r2SCAN predicts that interstitial Pt in 4H-SiC (P63mc) (4H polytype, charge -2, atom: C with 3 Si at 1.80 to 1.86 Å and 1 Pt at 2.04 Å, 2.0 Å from the defect) has a Bader charge of C (ground state) of -2.29 e and a change in the Bader charge of C (from the perfect crystal) of 0.44 e.